According to CCSD(T)//ωB97X-D3(BJ), the reaction SiH(NH2)(g) + e⁻ → SiH⁺(g) + NH2⁻(g) + e⁻ (remark: not checked against measurements) has a thermochemical threshold at 0 K of 11.69 eV.

At the DFT-PBEsol level, perovskite SrTiO3 with 4 Ti replaced by Hf in a supercell of 8 formula units (one quasi-random cell, stress-free, space group Cc, pseudocubic axes a ≤ b ≤ c, single domain at 0 K and fixed strain) (remark: the same calculation in r2SCAN+rVV10 missed its lab check; the cell is polar, so this may be a frozen ferroelectric's response; omits the quantum motion that keeps real SrTiO3 non-polar) shows a ⟨εs⟩ of 59.8, a static κ along the a axis of 66.3, a static κ along the b axis of 56.5 and a c-axis static dielectric constant of 56.5.

According to RPBE-D3//r²SCAN+rVV10, HfCp(NMe2)3 adsorbed on amorphous SiO2 with 4.1 F per nm² (molecular adsorption, coverage 0.69 nm⁻²) (remark: not checked against measurements; one small patch, and a learned potential made the glass; the surface is metastable, as it has a lower form) has a binding energy to the surface (negative if bound) of -0.68 eV.

At the DFT-PBEsol level, AlN (wurtzite), In content 4.17% and Y content 4.17% of cation sites (σ = 0, monodomain, single SQS configuration, Al44In2Y2N48) (remark: not checked against measurements) shows an e33 of 1.63 C/m2, an e31 of -0.66 C/m2, an e15 of -0.36 C/m2 and an effective piezoelectric stress coefficient e31,f of a clamped film of -1.21 C/m2.

At the RPBE//r²SCAN+rVV10 level, butanethiol adsorbed on Ru(0001)-(2×2)-O (0.25 ML, hcp sites) (1.01 nm² surface unit cell) (remark: not checked against measurements) shows an energy of molecular adsorption, with negative values meaning bound of -0.35 eV.

At the rev-vdW-DF2//r²SCAN+rVV10 level, MoO2Cl2 adsorbed on a full inhibitor layer of acetylacetone (enol) (bound by Hacac + OH* → C5H7O2* + H2O; 4.1 per nm²), less one molecule per cell, on amorphous MoO3 with 4.1 OH/nm² (model of the native oxide on Mo) (1.46 nm² surface unit cell) (remark: not checked against measurements; it binds more strongly between the inhibitors; one patch of a glass that a learned potential made; the inhibitor has turned some surface atoms into loose molecules, and may etch) shows an energy of molecular adsorption, with negative values meaning bound of -0.50 eV.

At the r²SCAN+rVV10 level, the reaction Si3H8(g) + H* → Si2H5* + SiH4(g) (exchange with a surface group; the molecule's Si atom gives one of its own H atoms to the leaving group, and takes the surface's) at a surface Si atom on H-passivated Si(111) (1.15 nm² surface cell) (remark: the saddle covers only part of the step) shows a Si-Si distance at the transition state (a bond that the reaction forms) of 3.45 Å, a Si-H distance at the transition state (a bond that the reaction forms, shorter of two) of 1.61 Å, a Si-H distance at the transition state (a bond that the reaction forms, longer of two) of 2.19 Å, a Si-Si distance at the transition state (a bond that the reaction breaks) of 2.80 Å, a Si-H distance at the transition state (a bond that the reaction breaks, shorter of two) of 1.52 Å and a Si-H distance at the transition state (a bond that the reaction breaks, longer of two) of 1.68 Å.

At the ωB97X-D3(BJ) level, gaseous Ir(dmae)⁻ (quartet, anion of: (2-dimethylaminoethoxo)iridium) (remark: a ground state's spin is unsure) shows an Ir–O interatomic distance of 2.080 Å, an Ir–N interatomic distance of 2.387 Å and an angle N-Ir-O of 79 °.

At the HSE06 at r²SCAN's lattice level, O on N's site next to interstitial O in β-Si3N4 (P63/m) (charge 0, Cs symmetry) shows a ⟨d(O–Si)⟩ (2 neighbors, defect O with the larger minimum O–Si distance) of 1.646 Å and a shortest O–Si bond length at the defect of 1.633 Å.

According to r²SCAN+rVV10, free-standing defect-free H-phase WSe2 monolayer with one Ti adatom, at 6% biaxial tensile strain (remark: this method missed its lab check) has an adsorption energy at the most stable site, relative to the isolated atom (positive = bound) of 4.80 eV and an energy at the most stable site relative to bulk Ti of 0.08 eV.

According to rev-vdW-DF2, scission of chemisorbed PH2 into adsorbed PH and adsorbed H on CsCl-type RuSi(110) with Ru/Si termination has a stretched P-H bond length in the TS geometry (bond breaking) of 1.60 Å, a transition-state imaginary-mode wavenumber with immobile slab atoms, sign dropped of 188 cm⁻¹, a q_Bader(ads) at the TS of -0.33 e and a ΔE_ZPE‡ for the forward reaction of -0.09 eV.

According to r²SCAN-D4//ωB97X-D3(BJ), the gas-phase bond fission of SbCl3(NH3) yielding SbCl2(NH3) + Cl (remark: not checked against measurements) has a BDE(0 K) of 3.48 eV.